{"formula": "In2Ga2PSbAsN", "sg": "Pm", "xc": "r2SCAN+SOC", "average volume per atom [Å3/atom]": 22.7}
{"formula": "AlInS4Zn", "sg": "I-4, #82", "xc": "DFT-LDA", "average volume per atom [Å3/atom]": 21.3}